First-principles data

Mg<sub>2</sub>Zn<sub>3</sub>S<sub>4</sub>Se (R3m, rhombohedral) | DFT-PBEsol | lattice constant a 3.911 Å | c lattice constant 47.95 Å | density 3.544 g/cm³ | mean distance to the closest neighbouring atom 2.354 Å | minimum first-shell distance around Mg 2.408 Å | longest Mg bond length in the first coordination shell 2.577 Å
TiSnSi<sub>2</sub>O<sub>8</sub> (P3, trigonal) | DFT-PBEsol | lattice constant a 5.308 Å | c lattice constant 9.424 Å | density 2.533 g/cm³ | mean distance to the closest neighbouring atom 1.703 Å | minimum first-shell distance around O 1.613 Å | longest O bond length in the first coordination shell 1.939 Å